Ag1 Rh1 Se2 in R3m by rSCAN (remark: doubtful: it includes the strain energy of another functional's geometry) -> formation energy -0.32 eV per atom
Al2 Cu1 Pt2 Ru1 in P-4m2 by PET-MAD-S 1.6 (machine-learned potential) -> formation energy -0.27 eV per atom
Ge2 S2 Sn1 Te1 in P3m1 by DFT-LDA -> formation energy -0.30 eV per atom
Ge1 Ir3 La2 in R-3m by rSCAN (remark: doubtful: it includes the strain energy of another functional's geometry) -> formation energy -0.82 eV per atom
Hf1 Mg1 Pt4 Zn2 in P4/mmm by DFT (PBEsol) -> formation energy -0.78 eV per atom
Al2 Ga2 O8 Si1 in C2/m by DFT (PBEsol) -> formation energy -2.56 eV per atom
Ge2 Pd1 Sr1 Zn1 in I-4m2 by r2SCAN+SOC -> formation energy -0.60 eV per atom
As4 Cd1 Si2 Zn1 in I-4 by r2SCAN meta-GGA -> formation energy -0.23 eV per atom
Mo1 S6 Ta1 V1 in P3m1 by DFT (PBEsol) (remark: doubtful: it includes the strain energy of another functional's geometry) -> formation energy -1.07 eV per atom
InGaN2 in P2/m by r2SCAN meta-GGA -> formation energy 0.02 eV per atom
Br4 S4 Ti1 Zr1 in C2 by BEEF-vdW -> formation energy -1.21 eV per atom
Hf1 Se1 Te2 in P21/m by r2SCAN+rVV10 -> formation energy -0.87 eV per atom
Au2 Cu2 Sb1 Sn1 in I4mm by SevenNet-l3i5 (machine-learned potential) -> formation energy -0.07 eV per atom
La1 O4 P1 in I41/a by HSE06 hybrid DFT -> formation energy -3.12 eV per atom [experimental value: La1 O4 P1 (monoclinic, P21/c): formation enthalpy -1912.5 kJ/mol (298 K)]
Ba2 Ca1 Sb2 Sc1 in P-4m2 by DFT (PBEsol) -> formation energy -0.80 eV per atom
Ga1 La1 Pd2 in R-3m by TM -> formation energy -0.78 eV per atom